formula & space group & case & method & remark & result \\
\hline
GaAlBP$_3$ & P3m1 & under biaxial strain of +0.75% in the (0001) plane & PBEsol on HSE06 bands + SOC & - & electron mobility at 300 K (mean over directions) 198.5 cm²/(V s); electron mobility at 300 K (in the strained plane, on average) 209.9 cm²/(V s); electron mobility at 300 K (normal to the strained plane) 175.8 cm²/(V s); hole mobility at 300 K (mean over directions) 352.6 cm²/(V s); hole mobility at 300 K (in the strained plane, on average) 457.6 cm²/(V s); hole mobility at 300 K (normal to the strained plane) 142.7 cm²/(V s) \\
Cu3Au-type VIr$_3$ & - & - & TPSS & doubtful: it includes the strain energy of another functional's geometry & energy relative to the P63/mmc structure 19.37 meV/atom \\
CsKBiF$_6$ (cesium potassium bismuth fluoride) & P3m1 & - & DFT-LDA & - & formation energy -2.6 eV/atom \\
Rb$_2$Ga$_2$SiGe & P-6m2 & under biaxial strain of +1% in the (0001) plane & r²SCAN & without LO-TO splitting & highest zone-center phonon 344 cm-1 \\